DFT results

With PBEsol, we obtain for a neutral N vacancy (next to 3 Ga and 1 In) in InGa₆AlN₈ in F4̄3m, No. 216 (32-atom cell) an average outward displacement of the defect's nearest neighbors of -0.061 Å and a maximum displacement of a host atom from its unrelaxed position of 0.417 Å. Calculations on a neutral O vacancy in Ti₆Al₂O in Fm3̄m, No. 225 (36-atom cell) with r²SCAN yield an average outward displacement of the defect's nearest neighbors of -0.036 Å and a maximum displacement of a host atom from its unrelaxed position of 0.036 Å. Calculations on a neutral Pt vacancy (site 4 of 5) in RuPt₁₂Pd₃ in P4/mmm, No. 123 (32-atom cell) with r²SCAN yield an average outward displacement of the defect's nearest neighbors of -0.044 Å and a maximum displacement of a host atom from its unrelaxed position of 0.126 Å. With r²SCAN, we obtain for a neutral Ba vacancy in Ba₂Ga₇Sn in P4̄m2, No. 115 (30-atom cell) an average outward displacement of the defect's nearest neighbors of -0.049 Å and a maximum displacement of a host atom from its unrelaxed position of 0.112 Å. With r²SCAN, we obtain for a neutral Au-on-Ni antisite in Ni2AuGa in P4/mmm (32-atom cell) an average outward displacement of the defect's nearest neighbors of 0.073 Å and a maximum displacement of a host atom from its unrelaxed position of 0.107 Å. With r²SCAN, we obtain for a neutral Pt vacancy (next to 8 Pt and 4 Zn) in Pt6ZnSb in P4/mmm (32-atom cell) an average outward displacement of the defect's nearest neighbors of -0.065 Å and a maximum displacement of a host atom from its unrelaxed position of 0.104 Å. With r²SCAN, we obtain for a neutral Ga vacancy (5-fold site) in SrZnGa₂Sn in Imm2, No. 44 (25-atom cell) an average outward displacement of the defect's nearest neighbors of -0.098 Å and a maximum displacement of a host atom from its unrelaxed position of 0.295 Å. With r²SCAN, we obtain for a neutral Ge vacancy (next to 2 C) in Ge₃C₂ in Imm2, No. 44 (30-atom cell) an average outward displacement of the defect's nearest neighbors of 0.188 Å and a maximum displacement of a host atom from its unrelaxed position of 0.481 Å. Calculations on a neutral Cu-on-Au antisite defect in Pt₂AuCu₉ in P4/mmm, No. 123 (48-atom cell) with r²SCAN yield an average outward displacement of the defect's nearest neighbors of -0.059 Å and a maximum displacement of a host atom from its unrelaxed position of 0.065 Å. With r²SCAN, we obtain for a neutral Mn-on-Co antisite defect in TiMnCoSn in F4̄3m, No. 216 (32-atom cell) an average outward displacement of the defect's nearest neighbors of 0.031 Å and a maximum displacement of a host atom from its unrelaxed position of 0.057 Å. With r²SCAN, we obtain for a neutral Sb vacancy in Sr₅Ge₂Sb in Fmmm, No. 69 (32-atom cell) an average outward displacement of the defect's nearest neighbors of 0.049 Å and a maximum displacement of a host atom from its unrelaxed position of 0.175 Å. With r²SCAN, we obtain for a neutral Ga-on-Sc antisite defect in Sc₃FeGa₃Sn₂ in P6̄2m, No. 189 (27-atom cell) (remark: doubtful: the result may have an error that comes from the set-up or the analysis) an average outward displacement of the defect's nearest neighbors of 0.008 Å.